According to HSE06-D3(BJ), the band of the rock of NH2 bonded to Hf (mixed with the Hf-N stretch of NH2 bonded to Hf; 2 modes per cell) at the reacting site after the step O-HfBr3* + NH3 → O-HfBr2(NH2)* + HBr (earlier: HfBr4 binds at O-H and loses Br as HBr) on α-cristobalite SiO₂(101) surface with 4.9 single silanol groups per nm² (simulation cell of 1.6 nm²) (remark: such values missed their lab check in r2SCAN+rVV10; the product may have lower forms; less sure, as it couples to atoms that were held) has a harmonic wavenumber (intensity-weighted mean) of 603 cm-1.